Simulation summary

K₇Cs₂(0001) (space group R3̄m) by r2SCAN => E_surf 0.09 J/m²